Simulation summary

crystal & space group & method & calculated minimum direct energy gap [eV] \\
\hline
K$_3$AgAu$_2$Bi$_2$ & C2/m & HSE & 1.14 \\